First-principles data

Q: What does r2SCAN+rVV10 give for a surface Pt atom (bonded to 9 Pt, and to Al of the adsorbate; 0.1 Å above the adsorbate-free surface's top heavy atom; one of 3 alike) beside reacted AlMe3 (split into CH3Al (on Pt) and 2 × CH3 (on Pt)) on bare Pt(111) surface (0.94 nm⁻² coverage) (remark: other products may be lower)?
A: The smallest bonded Pt–Pt distance is 2.74 angstrom, the Pt-Pt bond length (max) is 2.87 angstrom and the bond length between surface Pt and adsorbate Al is 2.45 angstrom.